- ordered Ge0.8Sn0.1Si0.1 [Cm]: DFT (PBEsol) enthalpy of mixing ΔH_mix from the C2/m end members Ge4Si and Ge4Sn 10.24 meV/atom